Computed values

compound & symmetry & case & method & result & experiment \\
\hline
A-type yttrium(III) oxide & - & - & DFT-PBE & lattice constant a 3.670 Å; lattice constant c 5.898 Å; density 5.451 g/cm³; mean distance to the nearest neighbour 2.280 Å; mean distance from Y to its 7 nearest neighbours 2.385 Å & Y2O3 (cubic, Ia-3): density 5 g/cm³ (theoretical density, X-ray and pycnometer) \\
Sr$_{2}$SeS & P4/mmm & superlattice with 3/3 periodicity & PET-MAD-S 1.6+D3(BJ) (machine-learned potential) & volume 28.7 Å³ per atom & - \\
FeCoB$_{2}$ & Pmn2$_{1}$ & - & DFT-PBE & formation energy -0.37 eV per atom & - \\
GaAlAsSb & R3m & - & PET-OMAD-S (machine-learned potential) & formation energy -0.23 eV per atom & - \\